CH4 on hydroxyl-covered monoclinic ZrO2 (-111) with μ1-OH, bridging OH and H2O densities of 2.3, 2.3 and 2.3 nm⁻², respectively, coverage 0.75 per nm², intact
functional: r2SCAN+rVV10
shortest nonbonded H···Zr distance between adsorbate H and surface Zr: 2.76 Å
largest change in C-H bond length on adsorption: 0.006 Å